Computed values

formula & space group & case & functional & μ(Au) in the lowest-energy state [μ_B] & relaxation volume in the lowest-energy state [Å³] & minimum Au-Al distance in the ground state [Å] & minimum Au-V distance in the ground state [Å] \\
\hline
V2AlC & P63/mmc & Au migration by the interstitial mechanism & r²SCAN & 0 & 21.0 & 2.24 & 2.74 \\